| formula | case | functional | remark | result |
|---|---|---|---|---|
| the transition state for diffusion of H into the Si-terminated tetragonal WSi2(112) surface | the most weakly bound atom of an adsorbed layer of 9.7 H atoms/nm² (8 per cell), with the others left on the surface, between its most stable site on the surface and that up to 2.15 Å deep | rev-vdW-DF2 | - | largest atomic displacement in the host lattice caused by all the cell's hydrogen atoms together 0.44 angstrom; host-lattice strain energy per cell due to all H atoms 0.91 eV |
| amorphous HfO₂ with 6.7 OH/nm² | reaction [C4H9S]* + Hf(NMe2)4 → NMe2* + [C4H9S]Hf(NMe2)3 (Hf(NMe2)4 = tetrakis(dimethylamido)hafnium) at a full inhibitor layer of butanethiol (bound by BuSH + OH* → C4H9S* + H2O; 3.3 per nm²), less one molecule per cell,, 1.19 nm² periodic slab model | rev-vdW-DF2//r2SCAN+rVV10 | not checked against measurements; one patch of a glass that a learned potential made; other bonds change too | overall reaction energy, separated reactants to separated products 0.37 eV |
| amorphous In-Ga-Zn oxide (In:Ga:Zn = 5:1:6) | In atom (bonded to 5 O; 2.67 Å from the defect) at interstitial H (charge -1; as a hydroxyl; nearest metals In at 2.6 Å, In at 2.7 Å, In at 2.7 Å, Zn at 2.8 Å and Ga at 2.9 Å) | r2SCAN | such values missed their lab check, which had only other elements; a learned potential made the glass; metals trap two of the electrons, and in HSE06 such forms are almost never as stable as charge +1; includes a lasting rearrangement of the glass | ¹¹⁵In quadrupole coupling C_Q (eQV_zz/h) -190 MHz; EFG asymmetry parameter η 0.64 |
| pristine W(110) | ordered monolayer of the thiol C8H18S (R-SH → RS* + ½ H2, R = octyl), 3.54 molecules/nm², 1 per cell | optB88-vdW on rev-vdW-DF2 geometries | not checked against measurements | energy change per molecule on reaction of the gas with the uncoated surface (negative if energy is released) -3.11 eV |
| clean Si(001)-2×1 | reaction BH3(g) → BH2* + H* (dissociative adsorption; BH2 goes to the Ge atom and H to the Si atom) at the two atoms of one dimer (bare Si and bare Ge), 2.36 nm² cell | r2SCAN+rVV10 | other bonds change too | difference in zero-point energy between the product and the separated reactants (product minus reactants) 0.08 eV |
| CH₃C(O)₂CHC(CH₂)O(a) → CH₃C(O)₂CHC(CH)O(a) + H(a) on the Ru(10-11) facet | - | RPBE//rev-vdW-DF2 | not checked against measurements | surface reaction energy ΔE, each adsorbate in its own cell 0.32 eV |
| CHCHCH* dissociation into C₂H₂* and CH* on Cu(111) | - | harmonic transition-state theory on r2SCAN+rVV10//rev-vdW-DF2 | the same calculation in rev-vdW-DF2 missed its lab check on barriers | log10(k_1/s⁻¹), forward step, T = 200 °C -4.3; log10(k_1/s⁻¹), forward step, T = 300 °C -1.2; log10(k_1/s⁻¹), forward step, T = 400 °C 0.9; log10 k_b (s⁻¹ per site, unit coverages) at 300 °C 5.9 |
| gaseous PdS | name: palladium monosulfide | PBE0-D3(BJ)//ωB97X-D3(BJ) | not checked against measurements | vertical ionization potential 8.51 eV; IP_ad 8.50 eV; EA_v 1.83 eV; AEA 1.85 eV; anion vertical electron detachment energy (VEDE) 1.87 eV |
| tricarbonyl(2,3-dimethylbutadiene)ruthenium adsorbed on amorphous SiO2 with 2.1 OSiMe3 and 2.1 OH per nm² | adsorbed without dissociation, 0.69/nm² | r2SCAN+rVV10 | one small patch, and a learned potential made the glass; the surface is metastable, as it has a lower form | slab deformation energy 0.02 eV; E_def(adsorbate) 0.01 eV; E_int between the deformed adsorbate and surface -0.78 eV; E_c^nl contribution to E_ads -0.58 eV |
| O-site vacancy in 1:5 In:Ga amorphous oxide (cation atomic ratio) | 180-atom model no. 7 | HISS + transition-state theory with r2SCAN prefactors | a learned potential made the glass; not checked against measurements | log10 D_eff [cm²/s] (T = 100 °C, E_F = CBM, trapping at q = 0) -25.4; log10 D_eff [cm²/s] (T = 200 °C, E_F = CBM, trapping at q = 0) -20.0; log10 D_eff [cm²/s] (T = 300 °C, E_F = CBM, trapping at q = 0) -16.6; log10 D_eff [cm²/s] (T = 400 °C, E_F = CBM, trapping at q = 0) -14.2 |
| aqueous cleavage of the Si-H bond of Si(SiH3)(NH2)(OH)-H (a cluster model of silicon with nitrogen) by HF2⁻ | associative attack at 1 molar etchant, with 3 more water molecules included explicitly | PBE0-D3(BJ)/SMD//B3LYP-D4 | this method missed its lab check; probably overstates the barrier, as another protonated group would leave first | largest free energy barrier at 25 °C measured from the reactants or any preceding minimum 76.7 kJ/mol; log10(k_Eyring/s⁻¹) per bond at 25 °C with 1 mol/L etchant -0.7 |
| 2×1-reconstructed Si(001), otherwise H-terminated | reaction Si2H6(g) → SiH3* + SiH3* (dissociative adsorption; SiH3 goes to the As atom and SiH3 to the Si atom) at the two atoms of one dimer (bare Si and bare As), 2.36 nm² simulation cell | transition-state theory on r2SCAN+rVV10 | this method missed its lab check on barriers | lg(r/s⁻¹) per free surface site, gas → TS, 1 Torr, 400 °C 1.3; lg(r/s⁻¹) per free surface site, gas → TS, 1 Torr, 600 °C 1.6; lg(r/s⁻¹) per free surface site, gas → TS, 1 Torr, 800 °C 1.9; lg(r/s⁻¹) per free surface site, gas → TS, 1 Torr, 1000 °C 2.1; log10(k/s⁻¹) from the adsorbed state at 400 °C 9.3; log10(k/s⁻¹) from the adsorbed state at 600 °C 10.1 |
| the gas-phase dissociative ionization e⁻ + RuHCl3 → RuHCl2⁺ + Cl + 2 e⁻ | - | r2SCAN-D4//ωB97X-D3(BJ) | not checked against measurements; a ground state's spin is unsure | thermodynamic threshold (T = 0 K) 12.10 eV |
| tausonite (SrTiO₃) | In on the Ti site, μ_i = μ_i(pure element) for every species | HSE06 | a hybrid suits this metal reservoir poorly; not checked against measurements | defect formation energy at mid-gap 6.40 eV; lowest-formation-energy charge state at midgap -1 e; formation energy at the VBM for charge state -1 8.06 eV |
| N_O defect in a-In-Ga-O (In/Ga = 2/1) | mean of the values at the individual sites | HISS | a learned potential made the glass; not checked against measurements, and a related check on crystals missed | (+1/−1) transition level below the conduction band 0.96 eV; (+1/−1) transition level above the valence band 2.45 eV |
| clean TiN(100) | ordered monolayer of the thiol C12H26S (R-SH → RS* + ½ H2, R = dodecyl), 3.2 molecules/nm², 2 per cell | BEEF-vdW on rev-vdW-DF2 geometries | not checked against measurements | energy change per molecule on reaction of the gas with the uncoated surface (negative if energy is released) -1.61 eV; work function of the bare surface 3.14 eV |